MnPd2Ga, (100) film, about 8 Å thick ({110} on the underlying tetragonal axes) | GGA-PBEsol | maximum site-projected spin moment: 4.200 μ_B
hexagonal In<sub>3</sub>Cu<sub>2</sub>Au<sub>3</sub>Pd [P-62m, no. 189], neutral In-site vacancy, 27-atom cell, from the pure elements | PET-MAD-S 1.6 (machine-learned potential) | energy of formation: 1.0 eV
Sc3ZrN4 [Cmmm], neutral Zr vacancy, 32-atom cell | HSE | density of states within about 0.4 eV of the Fermi energy: 0.001 states/eV per atom
monoclinic Cu<sub>6</sub>Mg<sub>6</sub>Ca [C2/m, no. 12], neutral Cu-site vacancy (site 2 of 2), 26-atom cell | r²SCAN | average outward breathing displacement of the defect's nearest neighbours: 0.007 Å | maximum change in position of a host atom: 0.117 Å
monoclinic ordered SrS<sub>0.25</sub>Se<sub>0.75</sub> [P2/c, no. 13], neutral S-site vacancy, 32-atom cell | r²SCAN | average outward breathing displacement of the defect's nearest neighbours: 0.019 Å | maximum change in position of a host atom: 0.022 Å
hexagonal ZnV<sub>2</sub>N (10-10) [P6<sub>3</sub>/mmc, no. 194], 9.9 Å film | HSE | density of states within about 0.2 eV of the Fermi energy: 0.338 states/eV per atom
Au4Ag3Al [P4/mmm], neutral Ag vacancy (site 1 of 2), 32-atom cell, from the pure elements | optB88-vdW (remark: doubtful: it includes the strain energy of another functional's geometry) | energy of formation: 0.8 eV
In2SSeTe, atomically thin sheet | HISS | calculated highest occupied to lowest unoccupied eigenvalue gap: 0.142 eV
orthorhombic Ti<sub>2</sub>HfN<sub>2</sub> (010) [Immm, no. 71], 8.2 Å film | GGA-PBEsol | E<sub>vac</sub> − E<sub>F</sub>: 3.1 eV
rhombohedral AlCuRu<sub>4</sub>Mo<sub>2</sub> (11-20) [R-3m, no. 166], 6.4 Å film | GGA-PBEsol | surface energy per unit area: 2.8 J m-2
tetragonal Zn<sub>6</sub>CdPbSe<sub>8</sub> [P-42m, no. 111], neutral interstitial Li, 32-atom cell, from the pure elements | GGA-PBEsol | energy of formation: 0.0 eV
orthorhombic ZnPd<sub>4</sub>La [Cmmm, no. 65], neutral Pd-site vacancy (8-fold site), 36-atom cell, from the pure elements | r2SCAN+SOC (remark: doubtful: it includes the strain energy of another functional's geometry) | energy of formation: 1.7 eV